First-principles data

1. Ag1 In2 Sr1 [R3̄m]: r²SCAN bare conduction-electron plasma energy Ep 4.55 eV, minimum unscreened plasma energy over polarizations 2.59 eV, ħω of the lowest plasmon 10.47 eV, −ε1/ε2 at 633 nm 0.31, αs (opaque sample) 43 %, luminous transmittance T_lum for a 10 nm thin film 44 %
2. Au2 Cs1 F7 [C2/c]: r²SCAN calculated density 5.80 g/cm³
3. Ca3 Lu1 O12 Ti4 [Pm]: r2SCAN+U saturation magnetisation μ_0M_s 0.052 T, electron spin polarisation at εF 100 %
4. Pt1 S6 Ta2 [C2/m]: r2SCAN+rVV10 bare conduction-electron plasma energy Ep 1.83 eV, minimum unscreened plasma energy over polarizations 0.19 eV, ħω of the lowest plasmon 22.12 eV, αs (opaque sample) 67 %, luminous transmittance T_lum for a 10 nm thin film 51 %, energy width ΔE of the hyperbolic window 0.18 eV